First-principles data

Compound  Method  Minimum distance across the interface d_min [Å]  Interfacial dipole shift [eV]
Hf2Te(001) grown on Ba2NF(01-12)  r²SCAN+rVV10  3.44  1.60